Calculated properties

Within DFT-PBEsol, Mn1 O8 Rh2 Se1 (#10) is found to have a total magnetic moment per atom of 0.17 μB/atom.

Al8 Nb1 Ni2 (#71) (under biaxial strain of +3% in the (100) plane) was studied in DFT-PBEsol (remark: doubtful: the average over energy may be far from the value at the Fermi level itself, and can even change the other way), where its DOS near E_F (about ±0.4 eV) equals 0.321 states/eV per atom.

Bi3 Li4 Sb1 Sr4 (#107) (uniaxial strain ε = +1.5% along [100]) was studied in DFT-HSE06, where its calculated electronic band gap equals 1.20 eV.

Hf1 Se6 Sn2 (#12) was studied in DFT-r2SCAN (remark: doubtful: it includes the strain energy of another functional's geometry), where its formation energy per atom equals -0.76 eV per atom.

Within SCAN, Ca3 N6 W2 (#139) is found to have a DOS near E_F (about ±0.4 eV) of 0.082 states/eV per atom.

Within EAM (force field), CuZr (Pm-3m) is found to have an atomic volume of 16.7 A^3/atom.

C13H12N2O2 (#2) ((001) plane strained biaxially by +2.4%, remaining dimensions unchanged) was studied in RS-DDH, where its calculated min. direct gap equals 5.580 eV.

Co1 Mo1 Nb1 (#10) was studied in DFT-PBEsol, where its density ρ equals 9.592 g/cm3 and its mean distance to the closest neighbouring atom equals 2.531 angstrom.